HSE06 on r²SCAN+rVV10 geometries predicts that wurtzite-structure Al0.75Sc0.25N with 33.3% of its cation sites occupied by Ga (fully relaxed, one Al20Ga16Sc12N48 SQS, lowest unconstrained polarization switching pathway found for 48 f.u.) (remark: not checked against measurements) has an activation barrier for ferroelectric switching of 80.2 meV per formula unit.